DFT results

* Y4PdAg2Ga intermetallic [R-3m]: PBEsol calculated band gap 0.0 eV
* ordered Mg0.25Cd0.5Zn0.25O [C2/m]: PBEsol lowest optical phonon at the zone centre (negative if imaginary) 98.15 cm⁻¹
* Ti2TaNbSe8 [Cm]: r²SCAN-L density of states within about 0.4 eV of the Fermi level 0.427 states/eV per atom
* Ta3NbW8 [P3m1]: rev-vdW-DF2 density of states within about 0.4 eV of the Fermi level 0.501 states/eV per atom
* NbRu2Ni intermetallic [P4/mmm], Hf substituting for Nb, 1 in every 8 substituted: HSE06 (remark: doubtful: it includes the strain energy of another functional's geometry) substitution energy -0.2 eV
* Td-tungsten(IV) telluride: HSE06+D3(BJ) density of states within about 0.4 eV of the Fermi level 0.165 states/eV per atom
* ordered BaCu2Te0.75Se1.25 [Pm]: MACE-MPA-0 (machine-learned potential) shear modulus (Hill average) 20.93 GPa, Young's modulus (Hill average) 54.98 GPa, highest zone-centre vibration of the computed cell 178.7 cm⁻¹, energy of mixing from BaCu2Te2 and BaCu2Se2 in the Pnma structure 14.06 meV/atom, Poisson's ratio (Hill average) 0.313, longitudinal speed of sound in a polycrystal 3.489 km/s
* TiMoAuAl intermetallic [Pmmm], neutral antisite Al on the Ti sublattice, 32-site supercell: r2SCAN density of states within about 0.4 eV of the Fermi level 0.580 states/eV per atom
* wolframite-type ScNbO4 [P2/c], Er substituting for Nb, 1 in 4: rMS-RPBEl net spin moment of the cell 5 μB, largest spin moment on one atom 3.062 μB
* cesium copper gold chloride (Cs2CuAuCl6) [I4/mmm]: r²SCAN+SOC hole mass (harmonic mean over directions) 0.360 m_e
* Ca3Au9Sn2 intermetallic [C2/m], neutral He interstitial defect, 28-atom cell, chemical potentials of the pure elements: r2SCAN formation energy 1.1 eV
* MgNi5AsP [C2/c]: PET-OMat-S (machine-learned potential) bulk modulus 140 GPa
* La8SiSb5Bi2 [Fmmm], intermediate defect pair: MACE-MPA-0 (machine-learned potential) interaction energy of the pair (negative for attraction) 0.037 eV
* yttrium indium tin bromide (YInSnBr6) [P312], (11-20) facet, film thickness 14.8 Å: HSE06 calculated band gap 3.5 eV
* HfVS2Se2 [C2/m]: HSE06+D3(BJ) (remark: doubtful: the cells may be in different spin or electronic states, so their differences needn't come from the stated change) magnetic moment 0.2 μB per atom
* ordered VPtS1.5Se2.5 [P1], Cr substituting for vanadium (next to 3 S and 3 Se), 1 in every 4 substituted: BEEF-vdW (remark: doubtful: it includes the strain energy of another functional's geometry) substitution energy 0.5 eV
* Ga8PAs7 [R3], Si substituting for Ga (site 2 of 4), 1 in 16: MACE-MPA-0 (machine-learned potential) substitution energy 0.4 eV
* ordered Ba0.5Ca0.5Y2O4 [F-43m]: AK13 mean electronic relative permittivity 3.373, long-wavelength refractive index (mean over directions) 1.837, birefringence (extraordinary less ordinary index) 0.000
* vanadium zinc silicide (V9Zn2Si16) [C2], intermediate defect pair: r2SCAN density of states within about 0.4 eV of the Fermi level 0.406 states/eV per atom, interaction energy of the pair (negative for attraction) 0.152 eV
* Sr2In2Al intermetallic [C2/m], (100) facet, film thickness 10.4 Å: r²SCAN+rVV10 work function 3.1 eV
* magnesium tin antimonide (MgSn2Sb2) [Cmc21], (100) facet, film thickness 7.1 Å: LDA work function 4.5 eV
* zinc titanium niobium oxide (ZnTiNb2O8) [P2], neutral native Ti interstitial, 24-site supercell: WC (remark: doubtful: the moment doesn't fit the electron count, so bands are partly filled on this k-mesh) net spin moment of the cell 1.879 μB, largest spin moment on one atom 0.602 μB
* Ba2SH2 [P-3m1], Sb substituting for S, 1 in 6: SCAN net spin moment of the cell 1 μB, largest spin moment on one atom 0.291 μB
* Y8CP3Se3 [R-3m], neutral He interstitial defect, 30-atom cell, chemical potentials of the pure elements: PBEsol formation energy 0.7 eV